compound; symmetry; functional; average distance between Mn and its 4 nearest neighbours [Å]; average distance between Fe and its 4 nearest neighbours [Å]
Fe3MnScLuC4; C2, No. 5; DFT-r2SCAN; 1.908; 1.914